Calculated properties

TiTaRe$_{2}$ (Fm$\bar{3}$m)
functional: r2SCAN
constant-volume dP/dT at 300 K calculated with the r2SCAN functional: 4.04 MPa/K
absolute value of the mean linear CTE at 300 K from r2SCAN: 5.0 ×10⁻⁶ K⁻¹